* 21R-carborundum (space group R3m), n-type carriers: HSE06+SOC maximum power factor per unit relaxation time (PF/τ) at room temperature 11 ×10¹⁰ W/(m K² s), maximum power factor per unit relaxation time (PF/τ) at 600 K 23 ×10¹⁰ W/(m K² s), maximum power factor per unit relaxation time (PF/τ) at 900 K 39 ×10¹⁰ W/(m K² s)
* wurtzite gallium mononitride (space group P6$_{3}$mc), holes: HSE06+SOC Seebeck coefficient at room temperature and a carrier concentration of 1e+18 cm⁻³ 615 μV/K, Seebeck coefficient at room temperature and a carrier concentration of 1e+19 cm⁻³ 418 μV/K, Seebeck coefficient at room temperature and a carrier concentration of 1e+20 cm⁻³ 229 μV/K, Seebeck coefficient at room temperature and a carrier concentration of 1e+21 cm⁻³ 78 μV/K
* trigonal Pr$_{2}$O$_{2}$Se (praseodymium oxyselenide) (space group P$\bar{3}$m1), at T = 300 K: DFT-r2SCAN median mean free path of heat carriers 48 nm, median v$_{g}$ of heat-carrying phonons 2.4 km/s, median lifetime of the phonons responsible for heat conduction 20 ps
* rhombohedral FrGeCl$_{3}$ (space group R3m): r2SCAN+rVV10 F$_{vib}$ including zero-point energy at 50 K 19 meV/atom, F$_{vib}$ including zero-point energy at 100 K 10 meV/atom, F$_{vib}$ including zero-point energy at 200 K -22 meV/atom, F$_{vib}$ including zero-point energy at 298 K -65 meV/atom, F$_{vib}$ including zero-point energy at 600 K -241 meV/atom, F$_{vib}$ including zero-point energy at 1000 K -535 meV/atom
* kiddcreekite (Cu$_{6}$SnWS$_{8}$), n-type carriers: r2SCAN+SOC (remark: The undoped crystal's own electrons and holes change the coefficient by 10 μV/K or more up to 10¹⁸ per cm³ at 900 K, and the second set's often at heavier doping and lower temperature too. Those values hang on the gap, and on giving electrons and holes the same relaxation time. r2SCAN usually makes a gap too narrow. HSE06 gives these bands a gap of 1.60 eV) maximum PF/τ at room temperature with a Seebeck coefficient of at least 100 μV/K in magnitude 1.8 ×10¹⁰ W/(m K² s), maximum PF/τ at 600 K with a Seebeck coefficient of at least 100 μV/K in magnitude 5.6 ×10¹⁰ W/(m K² s)
* orthorhombic Ba$_{5}$Se$_{4}$S (space group Immm): r2SCAN+rVV10 rms vibrational amplitude of barium along a single axis at T = 0 K 0.040 Å, rms vibrational amplitude of selenium along a single axis at T = 0 K 0.046 Å, rms vibrational amplitude of sulfur along a single axis at T = 0 K 0.059 Å
* BiSbSe3 (space group Pnma): r2SCAN+rVV10 axial strain ε$_{a}$ (%) at a volume strain of 1% 0.11, Δb/b (%) per 1% ΔV/V 0.14, per cent change in c-axis length for a unit-cell volume change of 1 per cent 0.75
* monoclinic Ca$_{3}$ZnCoO$_{6}$ (space group C2/c): r2SCAN+U and HSE06 frequency of the most intense IR-active phonon 529 cm-1, intensity of the strongest infrared line 1131 km/mol, sum of infrared (IR) band intensities 7824 km/mol, maximum polar-mode LO frequency ω$_{LO}$ 680 cm-1
* monoclinic Ti$_{7}$P$_{4}$ (space group C2/m): DFT-r2SCAN net magnetization 0.04 μ_B/atom
* MgGaAlTeSe3 (space group P1), holes: HSE06+SOC Seebeck coefficient at room temperature and a carrier concentration of 1e+18 cm⁻³ 571 μV/K, Seebeck coefficient at room temperature and a carrier concentration of 1e+19 cm⁻³ 377 μV/K, Seebeck coefficient at room temperature and a carrier concentration of 1e+20 cm⁻³ 210 μV/K, Seebeck coefficient at room temperature and a carrier concentration of 1e+21 cm⁻³ 87 μV/K
* Al2SnTe (space group I-42d), at 600 K: r2SCAN+rVV10 phonon thermal conductivity 8.0 W/mK, κ$_{lat}$ without phonon-isotope scattering 8.2 W/mK, lattice thermal conductivity κ$_{L}$ for 100 nm grains 3.9 W/mK, lattice thermal diffusivity 5.9 mm²/s, C$_{V}$ per unit volume 1.35 MJ/(m³ K), C$_{v}$-weighted anharmonic phonon linewidth as % of frequency 1.8
* monoclinic TaSb$_{2}$ (tantalum diantimonide) (space group C2/m), holes: HSE06+SOC Seebeck coefficient at 600 K and a carrier concentration of 1e+18 cm⁻³ -30 μV/K, Seebeck coefficient at 600 K and a carrier concentration of 1e+19 cm⁻³ -29 μV/K, Seebeck coefficient at 600 K and a carrier concentration of 1e+20 cm⁻³ -12 μV/K, Seebeck coefficient at 600 K and a carrier concentration of 1e+21 cm⁻³ 48 μV/K